crystal; symmetry; system; method; remark; result
methylated a-SiO2 slab modeling SiOCH, bearing 2.8 Si-CH3 groups and 1.4 OH groups per nm²; -; "reaction Hhfac → hfac* + H* (by O-H scission, opening one of the surface's Si-O bonds; Hhfac = hexafluoroacetylacetone (enol)), surface cell area 1.45 nm²"; r²SCAN+rVV10; "one patch of a glass that a learned potential made; the slab may have a lower form"; "Bader charge of the reacting Si atom at the transition state 3.35 e; Bader charge of the reacting H atom at the transition state 0.68 e"
wurtzite GaN; P63mc; Gd on Ga's site, neutral, 1e20 defects/cm³; HSE06 (partly with r²SCAN force constants) + T-matrix and Boltzmann transport; "the same calculation in r2SCAN missed its lab check; from a small supercell, whose images affect the defect strongly"; "lattice thermal conductivity at 300 K (perpendicular to c) 100 W/(m K); lattice thermal conductivity at 300 K (along c) 94.7 W/(m K)"
gaseous ZrF4(NMe3)⁺; -; doublet, in loosely held pieces, cation of: tetrafluoro(trimethylamine)zirconium; ωB97X-D3(BJ); -; zero-point energy 3.494 eV
aqueous conversion of [HfF3(H2O)5]⁺ (dodecahedral, singlet) to [HfF3(H2O)4]⁺ (capped trigonal prismatic, singlet); -; atom balance closed with H2O(liq); r²SCAN-D4/SMD//B3LYP-D4 with no outer waters; "not checked against measurements; a structure keeps a stray imaginary mode"; standard Gibbs energy change at 25 °C 3.7 kJ/mol
zinc-blende ZnSe; F-43m; Au-for-Zn substitution; r2SCAN; -; "distance from the Au atom to its nearest neighbour, Se (charge 0) 2.53 Å; displacement of the Au atom from the lattice site (charge 0) 0.11 Å; distance from the Au atom to its nearest neighbour, Se (charge -1) 2.49 Å; displacement of the Au atom from the lattice site (charge -1) 0.38 Å"
NiAl (nickel monoaluminide); Pm-3m; Mo impurity, rich conditions defined by equilibrium with the elemental solids or by vacancy formation energies falling to zero, other intermetallic or compound phases disregarded; r2SCAN; this method missed its lab check; "equilibrium activation energy of diffusion by Al vacancies, from its most stable site (Ni-rich) 2.87 eV; equilibrium activation energy of diffusion by Al vacancies, from its most stable site (Al-rich) 5.21 eV"
amorphous In-Ga-O with In:Ga = 3:1; -; "O atom (bonded to 2 In and 1 Ga; 3.50 Å from the defect) at an O vacancy holding one H (charge -1; as H on metal; the missing O was bonded to 3 In and 1 Ga; nearest metals Ga at 1.3 Å, In at 1.7 Å, In at 2.6 Å, In at 2.6 Å and In at 3.7 Å)"; HSE06 on r²SCAN geometries; "such values missed their lab check; a learned potential made the glass; metals trap two of the electrons, and in HSE06 such forms are almost never as stable as charge +1"; quadrupole coupling C_Q of ¹⁷O 5.85 MHz
Si(111):H (1 H per top Si); -; etch step (*Si)GeH3 + HF(g) + H2O(g) → *SiH + GeH3F(g) + H2O(g) (HF breaking the last Ge-Si back bond, with H2O as the proton's relay), cell area 1.15 nm²; r²SCAN+rVV10; its k-points omit Γ, so the gap may be too wide; "calculated gap of the thin slab with its surface states (before the step) 1.43 eV; calculated gap of the thin slab with its surface states (after the step, with any gaseous product gone) 1.43 eV"
carbon-depositing step CNH* → NH* + C* on mixed aluminum/scandium-terminated Al3Sc(111); -; -; harmonic transition-state theory on RPBE//rev-vdW-DF2; -; "log10 of the forward rate constant in s⁻¹ (200 °C) 9.4; log10 of the forward rate constant in s⁻¹ (300 °C) 10.0; log10 of the forward rate constant in s⁻¹ (400 °C) 10.5"
a-InGaZnO4; -; Ga atom (bonded to 5 O at 1.89 to 2.04 Å), defect-free, melt-quenched sample 6; r²SCAN with semicore states; "such values missed their lab check; a learned potential made the glass"; quadrupole coupling C_Q of ⁷¹Ga 12.4 MHz
5-atom Au cluster on the Ir(111) surface; -; lowest total energy among the structures sampled, no cluster-surface reaction; RPBE; the same calculation in r2SCAN+rVV10 missed its lab check; "binding energy per atom against isolated adatoms (positive if bound) 0.07 eV; energy per atom relative to the bulk metal -0.03 eV; binding energy per atom against free atoms (positive if bound) 2.48 eV; energy to split into adsorbed clusters of 3 and 2 atoms 0.13 eV"
the bcc Ta(110) / fcc Ir(111) junction; -; listed from the bottom up, matched at 5:6 surface cells, strained by up to 0.6%, each crystal's close-packed rows turned from the last one's by 19°; PBEsol + SOC + Landauer transport; "the same calculation in r2SCAN missed its lab check; an idealized interface"; "specific resistance 0.784 fΩ m²; mean electron reflection probability (incident from the lower Ta) 57.4 %; mean electron reflection probability (incident from the upper Ir) 58.8 %; Landauer conductance per area 0.7413 ×10¹⁵ S/m²"